Simulation summary

PbSnI₄ (P3m1) by rev-vdW-DF2 -> calculated electronic band gap 1.90 eV
Sc₃CoAl₃Ge₂ (P6̄2m) by DFT (PBEsol) -> ω_log 25.2 meV, electron–phonon coupling constant times mean square phonon energy 163 meV²
GaGeSe (P6₃mc) by r2SCAN+rVV10 -> DOS effective mass of electrons mde 0.11 m₀, electron effective mass in the lightest direction 0.10 m₀, effective electron mass mn* in the direction of largest mass 0.13 m₀, energy separation to the next conduction band at the CBM 0.67 eV, hole DOS mass 1.06 m₀, hole effective mass in the lightest direction 0.34 m₀
SrGaSbO (P6₃mc) by r2SCAN meta-GGA -> heat of formation -1.65 eV atom⁻¹
TaPdPt2 (I4/mmm) by r2SCAN meta-GGA -> cell volume per atom 15.4 Å³/atom
PbSbTe₂ (P4/mmm) by r2SCAN meta-GGA -> heat of formation -0.19 eV atom⁻¹
Li3TlN (P3m1) by r2SCAN+rVV10, for the best-conducting or the mean polarisation -> photon energy at which the interband ε2 reaches 1 for the best-conducting or the mean polarization 0.75 eV, energy of the lowest-lying plasmon mode for the most conducting or the mean polarization 5.20 eV
PaB₂ (P6/mmm) by r2SCAN meta-GGA -> cell volume per atom 12.0 Å³/atom